Computed values

r²SCAN with HSE06 band edges predicts that Se vacancy in AgCuAl2Se4 (I-42m) (in the growth that favours it most) has a ΔEf(q = +2) with the Fermi energy at the VBM of 1.60 eV, a ΔEf(q = +1) with the Fermi energy at the VBM of 2.60 eV, a ΔEf(q = 0) with the Fermi energy at the VBM of 2.08 eV, a ΔEf(q = -1) with the Fermi energy at the VBM of 3.14 eV and a ΔEf(q = -2) with the Fermi energy at the VBM of 5.01 eV.